Simulation summary

crystal & symmetry & method & E_f [eV atom⁻¹] \\
\hline
Ba2FeIF6 & P4/mmm, no. 123 & r²SCAN+U & -3.05 \\